DFT results

RPBE run on N diffusion along the Σ11 symmetric tilt grain boundary of fcc Ag with boundary plane (113) and tilt axis [1-10] (remark: the same calculation in r2SCAN missed its lab check) finished: excess energy of N on a substitutional site over the most favorable N configuration there = 0.49 eV, energy penalty for interstitial occupancy by N relative to its most stable state there = 0.00 eV
PBEsol run on N diffusion along the coincidence interface of Rh(111) with Si-terminated 3C-SiC(111), matched at 4:3 surface cells, rotated by 30°, SiC strained by 0.7% and 0.7% (remark: the same calculation in r2SCAN missed its lab check; an idealized interface) finished: excess energy of N on a substitutional site over the most favorable N configuration there = 1.31 eV, energy penalty for interstitial occupancy by N relative to its most stable state there = 0.00 eV
RPBE run on interphase-boundary diffusion of N along coincidence-matched Cu(111)/Al-terminated α-Al₂O₃(0001), matched at 13:4 surface cells, rotated by 13.9°, Al2O3 strained by -4.2% and -4.2% (remark: the same calculation in r2SCAN missed its lab check; an idealized interface; the cell's two interfaces act on each other across the thin layer) finished: excess energy of N on a substitutional site over the most favorable N configuration there = 0.07 eV, energy penalty for interstitial occupancy by N relative to its most stable state there = 0.00 eV